- low-cristobalite SiO2(101) with 4.9 single silanol groups per square nanometre, reaction O-H* + WCl5 → O-WCl4* + HCl (first ligand exchange), 1.63 nm² cell: r2SCAN+rVV10 (remark: this method missed its lab check on barriers; a higher saddle may lie on the way; no saddle was found) energy barrier measured from the start of the path 0.67 eV, energetic span δE, max(E_j − E_i) with state j after state i, desorption included 0.67 eV
- bare Si(100) surface with buckled (asymmetric) dimers ordered p(2×2), reaction HfCl4 → HfCl3* + Cl* (dissociative adsorption), 1.18 nm² cell: r2SCAN+rVV10 (remark: this method missed its lab check on barriers; a lower path may exist; no saddle was found) energy barrier measured from the start of the path 0.00 eV